{"formula": "Ag2ReTcO8", "sg": "I-4, No. 82", "xc": "HSEsol", "remark": "doubtful: it includes the strain energy of another functional's geometry", "energy of mixing from AgTcO4 and AgReO4 in the I41/a structure [meV/atom]": -0.048}